DFT results

Calculations on [La(HO2)3(H2O)3](aq) (roughly tricapped trigonal prismatic, singlet, ligand bound by 3 O and 3 OH, protonated at coordinated O ×3; ligand, in any protonation state: peroxide) with ωB97M-V/SMD//B3LYP-D4 with no outer waters yield a WBI(La–O_ligand) of 0.41, a Wiberg bond order from La to the ligand's OH of 0.20, a lowest La–OH2 Wiberg bond index of 0.21 and a largest Wiberg index between lanthanum and any aqua ligand of 0.22.